First-principles data

* hexagonal B2InMg2 (#194): DFT (r2SCAN) crystal density 4.25 g cm⁻³, decomposition energy ΔE_d (compound minus competing phases) 29 meV per atom, cohesive energy per atom 3.78 eV per atom, DOS at E_F 0.20 per eV per atom
* Li4H (Pm-3m): DFT (r2SCAN) ΔH_f -0.1 eV per atom
* La2SiBr2 (P21/m): DFT (PBEsol) ΔH_f -1.5 eV per atom
* tetragonal AsPt5Tl (#123): DFT (r2SCAN) V/N 17 Å3/atom